Calculated properties

Task: estimate the optB88-vdW//rev-vdW-DF2 result for the reaction HCOOH* → HCO* + OH* on Ru(10-15) precovered with 2.2 tmm per nm² (1.35 nm² cell, tmm: trimethylenemethane) (remark: the same calculation in rev-vdW-DF2 missed its lab check on clean surfaces' barriers; the layer has a lower arrangement that the search missed; counts from the reactant's rearranged layer; the search may have missed a lower arrangement of the layer; any barrier to entering the layer is left out).
Answer: energy of the activated complex relative to the reactant in the gas phase -0.84 eV

Task: estimate the r²SCAN+rVV10//rev-vdW-DF2 result for the reaction MoCp(CO)2(NO)* → MoCp(CO)2* + NO* on Mo(110) precovered with 9.1 CO per nm² (1.75 nm² cell) (remark: the same calculation in rev-vdW-DF2 missed its lab check on clean surfaces' barriers; the barrier may be too high, as the path starts above the reactants' lowest state; the saddle has no imaginary mode on a rigid slab; a lower path, on which other bonds change too, may exist; any barrier to entering the layer is left out).
Answer: energy of the activated complex relative to the reactant in the gas phase -3.82 eV

Task: estimate the rev-vdW-DF2 result for the surface reaction (CH3)2NNH2(ads) → N(CH3)2(ads) + NH2(ads) on CH2CHCH2-covered Ir(111) (2.9 CH2CHCH2 per nm²) (1.03 nm² cell) (remark: this method missed its lab check on clean surfaces' barriers; the layer rearranges into a higher form than its reference, and a lower one may exist; any barrier to entering the layer is left out).
Answer: energy of the activated complex relative to the reactant in the gas phase -0.90 eV